| Compound | Case | Method | Remark | Result |
|---|---|---|---|---|
| amorphous In-Ga-Zn oxide (In:Ga:Zn = 2:1:2) | O atom (bonded to 1 In, 1 Ga and 2 Zn; 3.55 Å from the defect) at interstitial H (charge +1; as a hydroxyl; nearest metals Zn at 2.5 Å, Ga at 2.5 Å, Zn at 2.5 Å, In at 2.7 Å and In at 2.7 Å) | DFT-r2SCAN | such values missed their lab check; a learned potential made the glass; includes a lasting rearrangement of the glass | quadrupole coupling C_Q of ¹⁷O 2.35 MHz; field-gradient asymmetry η 0.36 |
| a-In–Ga–Zn–O with cation ratio In:Ga:Zn = 1:1:4 | O atom (bonded to 1 In, 1 Ga and 2 Zn; 3.77 Å from the defect) at interstitial H (charge -1; as a hydroxyl; nearest metals Zn at 2.5 Å, In at 2.6 Å, Zn at 2.9 Å, In at 2.9 Å and Zn at 3.4 Å) | DFT-r2SCAN | such values missed their lab check; a learned potential made the glass; metals trap two of the electrons, and in HSE06 such forms are almost never as stable as charge +1; includes a lasting rearrangement of the glass | quadrupole coupling C_Q of ¹⁷O -2.14 MHz; field-gradient asymmetry η 0.80 |
| a-In–Ga–Zn–O with cation ratio In:Ga:Zn = 2:1:1 | O atom (bonded to 1 In and 2 Ga; 3.80 Å from the defect) at an O vacancy with one H 3.7 Å away (charge -1; as H on metal; the missing O was bonded to 1 In, 1 Ga and 1 Zn; the metals nearest to the vacant site are In at 2.2 Å, In at 2.6 Å, Ga at 3.3 Å, Zn at 3.6 Å and Ga at 3.8 Å) | HSE06 on r2SCAN geometries | such values missed their lab check; a learned potential made the glass; it may ionize in a larger cell; metals trap two of the electrons, and in HSE06 such forms are almost never as stable as charge +1; includes a lasting rearrangement of the glass | quadrupole coupling C_Q of ¹⁷O 6.05 MHz |
| In2O3 in the amorphous state | O atom (of a hydroxyl; neighbours In at 2.22 Å (which has 5 O), In at 2.30 Å (6 O), In at 2.38 Å (6 O); H at 0.980 Å; 0.98 Å from the defect) at interstitial H (charge +1; as a hydroxyl; nearest metals In at 2.4 Å, In at 2.6 Å, In at 2.7 Å, In at 2.9 Å and In at 3.0 Å) | HSE06 on r2SCAN geometries | such values missed their lab check; a learned potential made the glass | quadrupole coupling C_Q of ¹⁷O -4.70 MHz; field-gradient asymmetry η 0.18 |